Calculated properties

O8Ti3V (Immm, No. 71) by DFT-PBEsol → unit-cell edge length a 5.843 Å, length of lattice vector b 6.470 Å, unit-cell edge length c 6.499 Å, density 4.360 g/cm^3, mean nearest-neighbour distance 1.929 Å